| formula | symmetry | system | method | remark | result |
|---|---|---|---|---|---|
| Zr₃WSe₆ | R3̄, No. 148 | - | revTPSS | - | density of states within about 0.2 eV of the Fermi level 0.588 states/eV per atom |
| SrCaIrRh₃ | R3m, No. 160 | - | optB88-vdW | - | density of states within about 0.2 eV of the Fermi level 1.050 states/eV per atom |
| Au₃Cu₂ | P3̄m1, No. 164 | under uniaxial strain of +3.6% in the [112̄0] direction | r2SCAN | - | density of states within about 0.2 eV of the Fermi level 0.284 states/eV per atom; uniaxial stress, positive in tension -0.002 GPa |
| NbV₃ | P4/nmm, No. 129 | same cell size and shape as HfV₃ | HISS+SOC | doubtful: it relaxed to a cell whose proportions differ from the given one's by over 8% | density of states within about 0.2 eV of the Fermi level 1.006 states/eV per atom |
| Nb3Cr2Mo4 | P-3m1 | on the lattice of Nb3W2Mo4 | r2SCAN | doubtful | density of states within about 0.2 eV of the Fermi level 0.656 states/eV per atom |
| Ag7Cu3 | C2/m | at 8 GPa | r²SCAN+D3(BJ)-ATM | - | density of states within about 0.2 eV of the Fermi level 0.246 states/eV per atom |
| Eu₂MnH₆ | P3̄m1, No. 164 | - | LDA+U | - | density of states within about 0.2 eV of the Fermi level 0.595 states/eV per atom; spin polarisation near the Fermi level -77.83 %; largest spin moment on one atom 6.718 μB |
| Y3C | R-3m | at 1 GPa | OFR2 | - | density of states within about 0.2 eV of the Fermi level 1.092 states/eV per atom; mean Fermi velocity 1.827 10⁵ m/s |
| MnPd₂PtNi₄ | P4/mmm, No. 123 | - | mBEEF | - | density of states within about 0.2 eV of the Fermi level 0.884 states/eV per atom; spin polarisation near the Fermi level -62.29 %; largest spin moment on one atom 3.920 μB |
| CuIn₄ | Im3̄m, No. 229 | - | LDA | - | density of states within about 0.2 eV of the Fermi level 0.379 states/eV per atom |
| Ni₃InSn₂ | P6/mmm, No. 191 | - | LDA | - | density of states within about 0.2 eV of the Fermi level 0.354 states/eV per atom |
| AuAg₂Sb₄ | C2/m, No. 12 | - | PBEsol+D3(BJ) | - | density of states within about 0.2 eV of the Fermi level 0.394 states/eV per atom |
| V₆InSn | Pm3̄, No. 200 | - | v2-sregTM | - | density of states within about 0.2 eV of the Fermi level 1.750 states/eV per atom |
| Zr₂O | P3̄m1, No. 164 | - | vdW-DF-cx | - | density of states within about 0.2 eV of the Fermi level 0.327 states/eV per atom; mean Fermi velocity 4.779 10⁵ m/s; shear modulus (Hill average) 90.57 GPa; Young's modulus (Hill average) 231.3 GPa; elastic constant C11 305.3 GPa; elastic constant C12 90.07 GPa |
| Ti₄CoAu₃ | P4/mmm, No. 123 | - | PBEsol | - | density of states within about 0.2 eV of the Fermi level 1.248 states/eV per atom; spin polarisation near the Fermi level 4.69 %; largest spin moment on one atom 0.471 μB |
| TiGa₂ | Cmmm, No. 65 | same cell size and shape as TiAl₂ | r2SCAN | - | density of states within about 0.2 eV of the Fermi level 0.379 states/eV per atom |
| V₄PbC₂As | P6̄m2, No. 187 | same cell size and shape as V₄GaC₂As | r²SCAN+rVV10 | - | density of states within about 0.2 eV of the Fermi level 0.593 states/eV per atom |
| LaPtIn₄Ga₂ | P4/mmm, No. 123 | (001) in-plane biaxial strain of -1.5% | r²SCAN-L | - | density of states within about 0.2 eV of the Fermi level 0.277 states/eV per atom |
| TiPt₂Se₃Te₃ | P31m, No. 157 | - | rev-vdW-DF2 | - | density of states within about 0.2 eV of the Fermi level 0.195 states/eV per atom |
| Ti2CuAl | Pmmm | +3% biaxial strain in the (001) plane | optB88-vdW | - | density of states within about 0.2 eV of the Fermi level 0.849 states/eV per atom; energy relative to the unstrained cell 18.09 meV/atom; mean in-plane stress, positive in tension 6.225 GPa |
| CoNiCu | P3m1, No. 156 | 4 GPa | rSCAN | - | density of states within about 0.2 eV of the Fermi level 0.925 states/eV per atom; mean Fermi velocity 3.481 10⁵ m/s; spin polarisation near the Fermi level -69.30 %; largest spin moment on one atom 1.935 μB |
| IrCu₄Ag | P3m1, No. 156 | under uniaxial strain of +2% in the [112̄0] direction | r2SCAN | doubtful: the average over energy may be far from the value at the Fermi level itself, and can even change the other way | density of states within about 0.2 eV of the Fermi level 0.512 states/eV per atom |
| Ba2SrIrSe6 | Fm-3m | - | r2SCAN | doubtful: a missing or small moment may come from starting with too little spin, or none | density of states within about 0.2 eV of the Fermi level 1.373 states/eV per atom |
| KAgCl₃ | R3̄c, No. 167 | (0001) in-plane biaxial strain of -0.8% | LDA | - | density of states within about 0.2 eV of the Fermi level 0.275 states/eV per atom; energy relative to the unstrained cell 0.484 meV/atom; mean in-plane stress, positive in tension -0.419 GPa |
| Co₆BGa₂ | P6̄2m, No. 189 | spin-polarized, FM | LDA | - | density of states within about 0.2 eV of the Fermi level 1.272 states/eV per atom; spin polarisation near the Fermi level -54.74 %; largest spin moment on one atom 0.940 μB |
| Ni₂AgRu₄ | Imm2, No. 44 | - | r2SCAN | - | density of states within about 0.2 eV of the Fermi level 0.971 states/eV per atom |
| V₂CrFe | Fm3̄m, No. 225 | - | HSE06 | - | density of states within about 0.2 eV of the Fermi level 0.226 states/eV per atom; shear modulus (Hill average) 142.6 GPa; Young's modulus (Hill average) 361.7 GPa; elastic constant C11 550.4 GPa; elastic constant C12 115.7 GPa; elastic constant C44 106.8 GPa |
| Ti2TaAl3 | Cmmm | - | PBEsol | - | density of states within about 0.2 eV of the Fermi level 0.668 states/eV per atom |
| Pd₃Se₄ | C2/m, No. 12 | under uniaxial strain of -1.5% in the [100] direction, other dimensions fixed | r2SCAN | - | density of states within about 0.2 eV of the Fermi level 0.443 states/eV per atom |
| Nb4W2Mo3 | P-3m1 | +1% biaxial strain in the (0001) plane, other dimensions held | mBEEF | doubtful | density of states within about 0.2 eV of the Fermi level 0.573 states/eV per atom |
| RuAl3 | P63/mmc | - | vdW-DF3-opt2 | - | density of states within about 0.2 eV of the Fermi level 0.258 states/eV per atom |
| BaCoO₂H | P4/mmm, No. 123 | - | PBEsol | - | density of states within about 0.2 eV of the Fermi level 0.623 states/eV per atom; spin polarisation near the Fermi level -62.72 %; shear modulus (Hill average) 76.96 GPa; Young's modulus (Hill average) 194.0 GPa; elastic constant C11 221.9 GPa; elastic constant C12 120.2 GPa |